DFT results

PdAuSn8 in C222, no. 21, uniaxial strain ∥ [010]: -1.5% by LDA -> length of lattice vector a 6.444 Å, b 11.27 Å, unit cell dimension c 6.461 Å, mass per unit volume 8.868 g/cm3, average nearest-neighbour interatomic distance 2.771 Å, minimum distance from Pd to its nearest neighbors 2.758 Å
NbWAl6 in Cmmm, no. 65 by MACE-MPA-0 (machine-learned potential) -> lowest ω_opt(Γ) (< 0 if imaginary) 93.57 cm^-1
Ba4Bi2O in I4/mmm by GGA-PBEsol -> volume per atom 36.7 Å³ per atom
orthorhombic SiS2 by rev-vdW-DF2 -> orientationally averaged effective hole mass (harmonic average) 1.538 m0